Within HISS, the (100) face of ZrGaSe (P4/nmm, #129) (d_slab = 5.5 Å) (remark: doubtful: it includes the strain energy of another functional's geometry) is found to have a surface energy of 1.51 J/m2. A two-dimensional (2D) nanosheet of AsSeCl (P63mc, #186) (3-layer stack) was studied in r2SCAN+D4, where its cleavage energy equals 0.39 J/m2. WSe3 (P21/m, #11) was studied in DFT (r2SCAN), where its density of states within about 0.4 eV of the Fermi level equals 0.352 states/eV per atom. The (010) surface of KZrSe2F (P21/m) (3.8 Å film) was studied in DFT (r2SCAN), where its electron affinity equals 3.80 eV. Ta3Mo (Imma, #74) was studied in hybrid DFT (HSE06), where its calculated band gap equals 0.00 eV. Within DFT (r2SCAN), In2Te3 (R-3c, #167) is found to have a lattice constant a of 7.496 Å, a lattice constant c of 20.23 Å, a density of 6.197 g/cm³, a mean distance to the nearest neighbour of 2.929 Å and a shortest distance between two atoms of 2.929 Å. Experiment gives In2Te3 (sphalerite, F-43m) a density of 5.8 g/cm³ (high-temperature form). A Bi substitutional on Mo (BiMo) (next to 6 S) in NbMo3S7Se (Pm, #6) (substitution level 1/6) was studied in vdW-DF-cx, where its density of states within about 0.4 eV of the Fermi level equals 0.220 states/eV per atom. A neutral Co-on-As antisite (site 2 of 3) in La2Co3PtAs4 (P-4m2) (30-atom cell, from the pure elements) was studied in DFT (PBEsol), where its formation energy equals 2.06 eV. The (111) face of BaBi3 (Pm-3m, #221) (d_slab = 11.7 Å) was studied in rev-vdW-DF2, where its work function equals 3.39 eV. Ca substituting for Ti in ZrTiTe4 (P2/m) (1 in 4) was studied in DFT (LDA), where its density of states within about 0.4 eV of the Fermi level equals 0.355 states/eV per atom. Within DFT (r2SCAN), the (001) face of MoGe2O6 (C2/c, #15) (d_slab = 5.3 Å) is found to have a largest spin moment on one atom of 0.000 μB. The (010) surface of Hf2CuGe (P21/m) (3.7 Å film) was studied in MACE-MPA-0 (machine-learned potential), where its surface energy equals 1.74 J/m2.